DFT results

We ran PBEsol ΔSCF on r²SCAN+rVV10 geometries on a Hf atom (in C4H12HfN2; bonded to 2 N, and to 4 O of the surface) of the adsorbed product of the step Hf(NMe2)3* → Hf(NMe2)2* + NMe2* (earlier: Hf(NMe2)4 dissociates at its bond to NMe2) on clean anatase TiO₂(101) (adsorbed at an areal density of 0.86/nm²) (remark: not checked against measurements; the product may have lower forms; less sure for a transition metal in a compound) and found that its core-level Hf 4f7/2 binding-energy shift (relative to Hf bonded to 4 N in gaseous Hf(NMe2)4) is 1.34 eV.
When Ni(CH3CH(CH3)NC(CH3)NC(CH3)CH3)(iPr-amd) adsorbed on Al-terminated NiAl(100) (iPr-amd: N,N'-diisopropylacetamidinate) is calculated with rev-vdW-DF2, the shortest bond from adsorbate Ni to surface Al is 2.41 Å, the shortest bond from adsorbate C to surface Al is 2.09 Å, the shortest bond from adsorbate N to surface Al is 1.91 Å, the longest C-C bond length within the adsorbate is 1.53 Å, the longest C-N bond length within the adsorbate is 1.52 Å and the Ni-C bond length within the adsorbate is 2.12 Å.
When a Zn atom (bonded to 4 O; 3.82 Å from the defect) at an O vacancy with one H 2.5 Å away (charge -1; as H on metal; the missing O was bonded to 1 In and 3 Zn; the metals nearest to the vacant site are In at 1.6 Å, Zn at 1.8 Å, Zn at 1.8 Å, Zn at 2.1 Å and In at 3.4 Å) in a-InZnO (In:Zn = 1:2) is calculated with DFT-r2SCAN (remark: such values missed their lab check; a learned potential made the glass; it may ionize in a larger cell; metals trap two of the electrons, and in HSE06 such forms are almost never as stable as charge +1), the quadrupole coupling C_Q of ⁶⁷Zn is -20.2 MHz and the field-gradient asymmetry η is 0.33.
We ran RPBE on r²SCAN geometries on the recoil ejection of H from the surface of H/Mo(110) at a coverage of 28.6 atoms/nm² (topmost H, bonded to 1 surface Mo atom, initial velocity along the outward normal, 0.84 nm² supercell, T = 0 K) (remark: the same calculation in r2SCAN missed its lab check on differences between elements' cohesive energies) and found that its frozen-atom removal energy (to take neutral H far away with every atom frozen) is 2.57 eV.
We ran r²SCAN+rVV10 on r²SCAN geometries on one impact of a neutral 25 eV He atom on clean (100) surface of tungsten (incidence along the surface normal, lateral distance 1.18 Å to one W at the top and 1.79 Å to another W at the top, slab temperature 0 K, at peak projectile force) (remark: not checked against measurements; one trajectory, not a mean) and found that its potential energy (relative to the slab at rest and the projectile far away) is 20.11 eV.
When a Be-for-Ga substitution neighboring an As-site vacancy in zinc-blende GaAs (space group F-43m) (charge -1, spin 1/2, about Cs symmetry, nucleus: As with 4 Ga at 2.44 to 2.52 Å, 5.95 Å from the atom with the most spin, mean of 2 alike) is calculated with DFT-HSE06 (remark: this charge is never the stable one), the quadrupole coupling eQVzz/h of ⁷⁵As is 24.8 MHz, the field-gradient asymmetry η is 0.69, the net spin on the atom (in its Voronoi cell) is 0.026 electrons, the net s spin on the atom (in its PAW sphere) is 0.005 electrons and the net p spin on the atom (in its PAW sphere) is 0.011 electrons.
We ran HSE06 on r²SCAN geometries on an H atom (neighbours Ga at 1.63 Å (which has 2 O), In at 2.14 Å (5 O), In at 2.43 Å (5 O); nearest O at 2.57 and 2.63 Å) at an O vacancy holding one H (charge 0; as H on metal; the missing O was bonded to 3 In and 1 Ga; nearest metals Ga at 1.7 Å, In at 2.2 Å, In at 2.7 Å, In at 2.8 Å and Ga at 3.5 Å) in a-InGaO (In:Ga = 1:1) (remark: a learned potential made the glass; this form is never the stable one in HSE06) and found that its net s spin on the atom (in its PAW sphere) is 0.032 electrons.
When a Cu-for-Si substitution in 3C-SiC (3C polytype, charge 0, spin 3/2, about Td symmetry, nucleus: Si with 4 C at 1.86 to 1.89 Å, 3.09 Å from the atom with the most spin, mean of 12 alike) is calculated with DFT-HSE06 (remark: the isotropic part lacks core polarization), the principal ²⁹Si hyperfine value (smallest in size) is 3.79 MHz, the principal ²⁹Si hyperfine value (middle in size) is 5.10 MHz and the principal ²⁹Si hyperfine value (largest in size) is 5.27 MHz.
When polar orthorhombic (Pca21) ZrO2 ((101) film at 0% biaxial strain, uniform polarization reversal with the polar and spacer layers swapping roles) is calculated with r²SCAN+rVV10 (remark: another path to the same state is lower), the volume per cation site (at the transition state) is 35.81 Å³ and the calculated band gap (at the transition state) is 4.93 eV.
When a freestanding Hf₀.₅Zr₀.₅O₂ membrane with (100) faces and 6 cation layers, derived from the polar oIII polymorph (Pca2_1) (P along c, Hf and Zr in alternate planes, 1×2 periodicity, bare slab, doping 2 Nd_Hf and 1 V_O per 51 Å², dopant sites in the first cation layer at the face with the lower vacuum level before doping) is calculated with r²SCAN+rVV10 (remark: not checked against measurements; the doped film is only metastable), the mean change on doping in the bond vectors of cation layer 1 (counted from the face with the higher vacuum level before doping) is 0.02 Å, the mean change on doping in the bond vectors of cation layer 2 (counted from the face with the higher vacuum level before doping) is 0.03 Å, the mean change on doping in the bond vectors of cation layer 3 (counted from the face with the higher vacuum level before doping) is 0.05 Å, the mean change on doping in the bond vectors of cation layer 4 (counted from the face with the higher vacuum level before doping) is 0.17 Å, the mean change on doping in the bond vectors of cation layer 5 (counted from the face with the higher vacuum level before doping) is 0.42 Å and the mean change on doping in the bond vectors of cation layer 6 (counted from the face with the higher vacuum level before doping) is 0.99 Å.
We ran r²SCAN+rVV10 on 2H-MoS₂ (P63/mmc) substitutionally doped with chlorine to 7.7×10²⁰ cm⁻³ (2.08% of the sulfur sites) (bulk layered crystal, periodic array of neutral dopants, at the undoped r2SCAN+rVV10 lattice, site symmetry m) (remark: not checked against measurements; another form is close in energy, and other methods may prefer it) and found that its mean nearest-neighbor distance of Cl is 2.569 Å, its shortest nearest-neighbor distance of Cl is 2.486 Å, its longest nearest-neighbor distance of Cl is 2.736 Å, its displacement of Cl from the lattice site is 0.23 Å, its magnetic moment per dopant is 1 μB and its mean nearest-neighbor distance of the replaced atom in the undoped host is 2.405 Å.
We ran HSE06//r²SCAN+rVV10 on Ge(111), with one Cl on each top Ge atom, after adsorbing 9.6 Cl per nm² (1.25 nm² cell) (remark: a rebuilt layer, which a real surface needn't reach; r2SCAN+rVV10 missed its lab check on level shifts) and found that its shift of the vacuum level from the unmodified surface (against the potential deep in the slab) is 0.54 eV.